Calculated properties

| Compound | Symmetry | Method | Remark | Result |
|---|---|---|---|---|
| Ga₃Ag₅ | P-4m2 | r2SCAN | - | Im ε_inter at ħω = 0.5 eV 100; Im ε_inter at ħω = 0.75 eV 75; Im ε_inter at ħω = 1 eV 70; Im ε_inter at ħω = 1.25 eV 38; Im ε_inter at ħω = 1.5 eV 27; Im ε_inter at ħω = 2 eV 18 |
| C8H8Cl2CoN4S2 | C2/c | r2SCAN+rVV10 shifted to the HSE06 gap | - | static index of refraction (electronic only) 1.87; ε_∞ 3.49; 589 nm refractive index 1.93; Δn (long-wavelength limit) 0.287; birefringence value (Δn) at λ = 589 nm 0.331; Abbe no. 17 |
| AuAg₂Pt₃ | P-3m1 | r2SCAN | - | colour parameter L* 82; CIE a* 1; b* coordinate in CIELAB colour space 5; C* 5 |
| In₂ZnIr₂NiZr₃ | Amm2 | r2SCAN | - | bare conduction-electron plasma energy E_p 2.77 eV; smallest principal value of unscreened ħω_p 1.79 eV; lowest-energy plasmon 14.47 eV; percentage of solar radiation absorbed by an opaque slab 44 %; daylight transmittance of a 10 nm film 18 %; spectral extent of optical hyperbolicity 0.00 eV |
| Am₂InSbO₇ | Imma | r2SCAN | - | ΔE_f -2.50 eV per atom |
| Zn₂Pd₅Sc | I4/mmm | r2SCAN | - | average Sc Bader charge 1.68 e; average Pd Bader charge -0.52 e; average Zn Bader charge 0.47 e |
| Ag₅Mg₇La | Imm2 | r2SCAN | - | lanthanum 5d occupation number per atom 3.0; band center ε_5d − E_F of occupied La states -1.35 eV; lanthanum 4f occupation number per atom 0.1; band center ε_4f − E_F of occupied La states -1.38 eV; silver 4d occupation number per atom 9.9; band center ε_4d − E_F of occupied Ag states -5.12 eV |
| Nb₄TaSr₂O₉ | P4/mmm | r2SCAN | metallic, and in good metals electrons carry most of the heat | Pugh's ratio B/G 1.80; longitudinal wave speed c_L 7.04 km/s; transverse sound velocity 3.98 km/s; mean sound velocity v_m 4.42 km/s; θ_D 561 K; amorphous limit of the lattice thermal conductivity 1.5 W m-1 K-1 |
| KCmS₂ | R-3m | r2SCAN+rVV10 | - | largest local spin moment inside an integration sphere 6.70 μ_B |
| PtBaTeO₆ | P312 | r2SCAN | - | elastic constant C11 201 GPa; elastic constant C12 109 GPa; elastic constant C13 59.9 GPa; elastic constant C33 122 GPa; elastic constant C44 36.6 GPa; elastic constant C15 -13.7 GPa |
| Nb₂HfSi₂ | P4/mbm | r2SCAN | metallic, and in good metals electrons carry most of the heat | Pugh's ratio B/G 1.45; longitudinal wave speed c_L 6.50 km/s; transverse sound velocity 3.89 km/s; mean sound velocity v_m 4.31 km/s; θ_D 505 K; amorphous limit of the lattice thermal conductivity 1.2 W m-1 K-1 |
| Hf₄BN₂ | Cmcm | r2SCAN | - | Im ε_inter at ħω = 0.5 eV 44; Im ε_inter at ħω = 0.75 eV 29; Im ε_inter at ħω = 1 eV 31; Im ε_inter at ħω = 1.25 eV 28; Im ε_inter at ħω = 1.5 eV 24; Im ε_inter at ħω = 2 eV 16 |